| Formula | Symmetry | System | Method | Remark | E_vac − E_CBM [eV] |
|---|---|---|---|---|---|
| In6Ga2TeSe7 | Cm | 2D form, 1-layer slab | HSE12 | doubtful | 3.82 |
| LiBa2AgP2 | P-6m2 | (11-20) surface, slab thickness = 11.1 Å | DFT (PBEsol) | - | 2.66 |
| ordered HfS1.2Se0.8 | C2/m | 2D form, 1-layer slab | r²SCAN+D3(BJ) | - | 4.99 |
| Sr2La2O5 | Cmce | (001) surface, slab thickness = 10.2 Å | vdW-DF-C09 | - | 0.78 |
| ordered WSe1.5Te0.5 | - | 2D form | rSCAN | doubtful | 5.16 |
| CsRb2MgBr5 | Immm | (100) surface, slab thickness = 10.5 Å | DFT (PBEsol) | - | 1.84 |
| Pb3CdS4 | Imm2 | (100) surface, slab thickness = 10.1 Å | optB88-vdW | - | 4.27 |
| Ag2CdGeS4 | I-42m | (100) surface, slab thickness = 13.9 Å | HSE06 hybrid DFT | - | 5.10 |
| CaBi2S4 | - | 2D form | SG4 | - | 4.76 |
| ordered Cd0.5Zn0.5S | - | film, in (110) orientation,, t_film ≈ 10 Å, surface ∥ parent {21-30}_hex | AM05 | - | 3.79 |
| CsCaMnCl6 | C2 | (100) surface, slab thickness = 13.8 Å | r2SCAN meta-GGA | - | 6.20 |
| orthorhombic LaTaO4 | - | (110) surface, slab thickness = 11.4 Å | HSE06 hybrid DFT | - | 1.07 |
| CsIF6 | R-3 | (11-20) surface, slab thickness = 4.1 Å | r²SCAN+SOC | - | 3.58 |
| Cs2VF4 | I4/mmm | (100) surface, slab thickness = 10.6 Å | r2SCAN meta-GGA | not the ground state | 0.55 |
| CsBr2 | I4/mmm | (110) surface, slab thickness = 13.8 Å | r2SCAN meta-GGA | - | 3.64 |
| K2CdGeSe4 | - | film, in (100) orientation,, around 8 Å in thickness, indices relative to the ordered structure's axes, outermost Se exchanged for S | HISS+SOC | - | 3.48 |
| Sr3Si2As4 | C2/c | (001) surface, slab thickness = 6.2 Å | r2SCAN meta-GGA | - | 2.91 |
| Na2Tl3Br5 | C2/m | (100) surface, slab thickness = 12.7 Å | GAM | - | 2.92 |
| BiSbTe3 | - | neutral Bi on the Sb site in a sheet, calculated in a cell of 20 atoms | r2SCAN meta-GGA | - | 4.29 |
| BiSbSe2Te | P2_1/m | 2D form, 2L | HSE06+D3 | - | 4.63 |
| SnI2O6F2 | - | 2D form | DFT (PBEsol) | - | 3.91 |
| Mg2Ga2S5 | P-3m1 | 2D form, 2L | r²SCAN+rVV10 | - | 3.87 |
| CdI2 | P-3m1 | 2D form, 2L | TASK | - | 3.24 |
| Y2NiZnO6 | R-3 | (11-20) surface, slab thickness = 8.1 Å | DFT (PBEsol) | - | 5.88 |
| YScN2 | I4_1/amd | (110) surface, slab thickness = 9.9 Å | DFT (PBEsol) | - | 2.48 |
| Pb3SeTe2 | Pmmn | (010) surface, 9.5 Å film | HSE06 hybrid DFT | - | 3.56 |
| MgHg3S3Se | R3m | (11-20) surface, slab thickness = 6.3 Å | r2SCAN meta-GGA | - | 4.30 |
| high-pressure UO3 | - | (100) surface, slab thickness = 5.2 Å | N12 | - | 5.67 |
| AgCuGeSe3 | Cc | (010) surface, slab thickness = 12.1 Å | DFT (PBEsol) | - | 4.82 |
| Hf2ZrTiSe8 | P2 | 2D form, 1-layer slab | r²SCAN+D3(BJ) | - | 5.24 |
| Ag2GeTe3 | Cmc2_1 | (110) surface, slab thickness = 19.8 Å | TASK | - | 4.32 |
| Rb5H3Cl2 | C2/m | (100) surface, slab thickness = 18.7 Å | GAM | - | 0.71 |